RbAuSe (space group Cmcm), neutral Au-on-Se antisite, under +1.6% of biaxial strain in the (100) plane, 24-atom cell
functional: DFT-PBEsol
remark: doubtful
net spin magnetisation per cell: 0.999 μB

BaPbTi2O6 (space group I4mm), N_{O} center (next to 1 Ti), 1 in 18
functional: DFT-PBE
remark: doubtful
net spin magnetisation per cell: 1.002 μB
highest spin magnetic moment among all atomic sites: 0.370 μB

rock-salt CeP, O_{P} center, 1 in 16
functional: DFT-PBEsol
net spin magnetisation per cell: 6.021 μB
highest spin magnetic moment among all atomic sites: 0.439 μB

2H-MoSe2 (space group P63/mmc), Al_{Mo} center, under +3% of biaxial strain in the (0001) plane, 1 in 8
functional: PBE+D3(BJ)
remark: doubtful
net spin magnetisation per cell: 0.436 μB
highest spin magnetic moment among all atomic sites: 0.086 μB

CrF3 (space group R-3c), neutral Cr_{i} center, 32-atom cell
functional: r2SCAN+rVV10
net spin magnetisation per cell: 30 μB
highest spin magnetic moment among all atomic sites: 4.029 μB

ordered Mg0.25Zn0.75O (space group Pm-3m), neutral V_{Mg} center, 32-atom cell
functional: DFT-PBEsol
remark: doubtful: the moment doesn't fit the electron count, so bands are partly filled on this k-mesh
net spin magnetisation per cell: 1 μB
highest spin magnetic moment among all atomic sites: 0.056 μB

C (space group R-3m), neutral V_{C} center (site 2 of 2), 36-atom cell
functional: rVV10
remark: doubtful: the moment doesn't fit the electron count, so bands are partly filled on this k-mesh
net spin magnetisation per cell: 1.556 μB
highest spin magnetic moment among all atomic sites: 0.159 μB

ReAg2Cl6 (space group R-3), neutral V_{Ag} center, 36-atom cell
functional: rev-vdW-DF2
net spin magnetisation per cell: 11 μB
highest spin magnetic moment among all atomic sites: 2.078 μB